Q: What does EAM (force field) give for the Ti-Pd compound Ti₈Pd in I4/mmm, No. 139 (remark: doubtful: it relaxed to a cell whose proportions differ from the given one's by over 8%)?
A: The stiffness matrix element C44 is 78.27 GPa and the isotropic Poisson ratio (VRH) is 0.386.

Task: estimate the SevenNet-l3i5 (machine-learned potential) result for FePb3SeTe3 in R3m (remark: not the ground state).
Answer: stiffness matrix element C44 36.30 GPa, isotropic Poisson ratio (VRH) 0.243, longitudinal wave velocity of the polycrystalline aggregate 2.914 km/s, v_t (polycrystal) 1.698 km/s and θ_D from the mean sound velocity 179.4 K